DFT results

Al₂Mo₂V₅ in P1̄ | r2SCAN meta-GGA | shear modulus: 60.0 GPa | Young's modulus: 160 GPa | Poisson ratio: 0.34 | density: 6.52 g/cm³ | hydrostatic bulk modulus: 160 GPa | universal anisotropy index: 0.54
Ba2AuGa3Ge4 in P-4m2 | r2SCAN meta-GGA | permittivity at 633 nm (ε1): 2.3 | permittivity at 633 nm (ε2): 24
AuCuNiZn in F4̄3m | r2SCAN meta-GGA | absorption of a small sphere in water (400 to 700 nm): 21 μm²/μm³ | absorption of a small sphere in water (700 to 1350 nm): 5.9 μm²/μm³
BaRb₂Se₄U in P2/m | r²SCAN+rVV10 shifted to the HSE06 gap | theoretical onset above band gap: 0.40 eV | onset of direct absorption at 10 per μm: 3.38 eV | direct absorption at 589 nm: 0.00 per μm | efficiency of an ideal solar cell 0.5 μm thick by direct absorption: 7.2 %